Computed values

single iron atom on the (211) face of molybdenum | transition-state theory on RPBE with r2SCAN+rVV10's prefactor (remark: the same calculation in r2SCAN+rVV10 missed its lab check on barriers; the prefactor is assumed, and may be tenfold off) | exchange rate per path with a surface atom at 25 °C 2.4e-11 s⁻¹ | exchange rate per path with a surface atom at 100 °C 1e-06 s⁻¹ | exchange rate per path with a surface atom at 250 °C 0.20 s⁻¹ | exchange rate per path with a surface atom at 400 °C 180 s⁻¹
a single Co adatom on Cu(100) with Zn in a quarter of its top layer | transition-state theory on RPBE with r2SCAN+rVV10's prefactor (remark: not checked against measurements; the added element's arrangement is assumed; the prefactor is assumed, and may be tenfold off) | exchange rate per path with a surface atom at 25 °C 220 s⁻¹ | exchange rate per path with a surface atom at 100 °C 25000 s⁻¹ | exchange rate per path with a surface atom at 250 °C 5.5e+06 s⁻¹ | exchange rate per path with a surface atom at 400 °C 1.1e+08 s⁻¹
a single Mo adatom on Ta(110) with Mg in a quarter of its top layer | transition-state theory on PBEsol with r2SCAN+rVV10's prefactor (remark: not checked against measurements; the adatom is metastable, as it's lower once it enters or rearranges the surface; the added element's arrangement is assumed; the prefactor is assumed, and may be tenfold off) | exchange rate per path with a surface atom at 25 °C 0.070 s⁻¹ | exchange rate per path with a surface atom at 100 °C 47 s⁻¹ | exchange rate per path with a surface atom at 250 °C 80000 s⁻¹ | exchange rate per path with a surface atom at 400 °C 4.9e+06 s⁻¹
single Al adatom on Al(111) with 25% of the surface-layer atoms replaced by Mg | transition-state theory on RPBE with r2SCAN+rVV10's prefactor (remark: not checked against measurements; the added element's arrangement is assumed; the prefactor is assumed, and may be tenfold off) | exchange rate per path with a surface atom at 25 °C 140 s⁻¹ | exchange rate per path with a surface atom at 100 °C 21000 s⁻¹ | exchange rate per path with a surface atom at 250 °C 6.4e+06 s⁻¹ | exchange rate per path with a surface atom at 400 °C 1.5e+08 s⁻¹
single tantalum atom on the (211) face of tungsten | transition-state theory on PBEsol (remark: the same calculation in r2SCAN+rVV10 missed its lab check on barriers; the prefactor is assumed, and may be tenfold off) | exchange rate per path with a surface atom at 25 °C 6.3e-22 s⁻¹ | exchange rate per path with a surface atom at 100 °C 3.4e-15 s⁻¹ | exchange rate per path with a surface atom at 250 °C 1.6e-07 s⁻¹ | exchange rate per path with a surface atom at 400 °C 0.0029 s⁻¹